- rock-salt sodium iodide, one cation vacancy plus one anion vacancy: RPA+ on HSE06's orbitals formation energy for well-separated, fully charged defects 1.77 eV
- θ-aluminum(III) oxide, neutral oxygen vacancy (on the site with bonds of Al 1.75, Al 1.75, Al 1.87 Å), neutral: r2SCAN (remark: this method missed its lab check) E<sub>form</sub> vs. ½ O<sub>2</sub>(g) 6.78 eV
- rock-salt rubidium bromide, neutral bromine vacancy, neutral, unpaired electrons: 1: RPA+ on HSE06's orbitals (remark: this method missed its lab check) E<sub>form</sub> vs. ½ Br<sub>2</sub>(g) 4.58 eV
- rock-salt baria, neutral oxygen vacancy, neutral: RPA+ on HSE06's orbitals (remark: HSE06's own value at that k-point differs by 0.33 eV from that with the cell's usual sampling, so the defect's levels disperse or its state differs; this method missed its lab check) E<sub>form</sub> vs. ½ O<sub>2</sub>(g) 6.52 eV
- rock-salt muriate of potash, neutral chlorine vacancy, neutral, unpaired electrons: 1: RPA+ on r²SCAN's orbitals (remark: this method missed its lab check) E<sub>form</sub> vs. ½ Cl<sub>2</sub>(g) 4.95 eV
- fluorite-type strontium dichloride, neutral chlorine vacancy, neutral, unpaired electrons: 1: RPA+ on r²SCAN's orbitals (remark: this method missed its lab check) E<sub>form</sub> vs. ½ Cl<sub>2</sub>(g) 4.99 eV
- bixbyite scandium sesquioxide, neutral oxygen vacancy, neutral: HSE06 (remark: this method missed its lab check) E<sub>form</sub> vs. ½ O<sub>2</sub>(g) 6.74 eV
- wurtzite zinc monoxide, neutral oxygen vacancy, neutral: r2SCAN (remark: this method missed its lab check) E<sub>form</sub> vs. ½ O<sub>2</sub>(g) 4.07 eV
- rock-salt lithium bromide, neutral bromine vacancy, neutral, unpaired electrons: 1: CCSD(T) embedded in RPA+ (remark: this method missed its lab check) E<sub>form</sub> vs. ½ Br<sub>2</sub>(g) 4.82 eV
- CsCl-type caesium chloride, one cation vacancy plus one anion vacancy: r2SCAN (remark: not checked against measurements) formation energy for well-separated, fully charged defects 1.34 eV
- CsCl-type caesium bromide, neutral bromine vacancy, neutral, unpaired electrons: 1: CCSD(T) embedded in RPA+ (remark: this method missed its lab check) E<sub>form</sub> vs. ½ Br<sub>2</sub>(g) 4.77 eV
- SrO, neutral O vacancy, rock-salt, charge 0: r2SCAN (remark: this method missed its lab check) E<sub>form</sub> vs. ½ O<sub>2</sub>(g) 6.89 eV
- fluorite-type calcium difluoride, fluorine Frenkel disorder (per pair): r2SCAN formation energy for well-separated, fully charged defects 2.50 eV
- YF3, neutral F vacancy (on the site with bonds of Y 2.29, Y 2.30, Y 2.50 Å), orthorhombic, charge 0, unpaired electrons: 1: RPA+ on r²SCAN's orbitals (remark: not checked against measurements) E<sub>form</sub> vs. ½ F<sub>2</sub>(g) 7.01 eV
- CaS, Schottky pair, rock-salt: RPA+ on HSE06's orbitals (remark: not checked against measurements) formation energy for well-separated, fully charged defects 5.83 eV
- rock-salt strontium monosulfide, one cation vacancy plus one anion vacancy: RPA+ on r²SCAN's orbitals (remark: not checked against measurements) formation energy for well-separated, fully charged defects 5.84 eV
- rock-salt potassium fluoride, neutral fluorine vacancy, neutral, unpaired electrons: 1: r2SCAN (remark: not checked against measurements) E<sub>form</sub> vs. ½ F<sub>2</sub>(g) 6.59 eV
- monoclinic hafnium(IV) oxide, neutral oxygen vacancy (on the site with bonds of Hf 2.14, Hf 2.16, Hf 2.24, Hf 2.25 Å), neutral: r2SCAN (remark: this method missed its lab check) E<sub>form</sub> vs. ½ O<sub>2</sub>(g) 6.76 eV
- rhombohedral lanthanum aluminium oxide, neutral oxygen vacancy, neutral: RPA+ on HSE06's orbitals (remark: this method missed its lab check) E<sub>form</sub> vs. ½ O<sub>2</sub>(g) 6.89 eV
- HfZrO4, neutral O vacancy (on the site with bonds of Zr 2.13, Hf 2.13, Hf 2.25, Zr 2.26 Å), ordered ferroelectric, charge 0: HSE06 (remark: this method missed its lab check) E<sub>form</sub> vs. ½ O<sub>2</sub>(g) 6.21 eV
- rock-salt rubidium fluoride, one cation vacancy plus one anion vacancy: HSE06 formation energy for well-separated, fully charged defects 1.99 eV
- rock-salt potassium iodide, one cation vacancy plus one anion vacancy: HSE06 formation energy for well-separated, fully charged defects 1.81 eV
- YOF, neutral F vacancy, rhombohedral, charge 0, unpaired electrons: 1: RPA+ on r²SCAN's orbitals (remark: not checked against measurements) E<sub>form</sub> vs. ½ F<sub>2</sub>(g) 6.81 eV
- rock-salt magnesium monoxide, neutral oxygen vacancy, neutral: RPA+ on HSE06's orbitals (remark: this method missed its lab check) E<sub>form</sub> vs. ½ O<sub>2</sub>(g) 7.53 eV